DFT results

crystal & space group & system & method & result \\
\hline
Cs3Rb3Au4I2 & C2/m & - & rev-vdW-DF2 & CBM effective mass 0.49 m_0 \\
C₇Ge₄Si & P3m1 & - & r2SCAN+SOC & V/N 11.3 Å^3/atom \\
ZrWGeSi₃ & P4mm & lattice fixed to that of TaWGeSi₃ & hybrid DFT (HSE06) & calculated energy band gap 0.00 eV \\
GaAlSe₂ & Pnma & - & PET-OMat-S (machine-learned potential) & bulk modulus K 21 GPa \\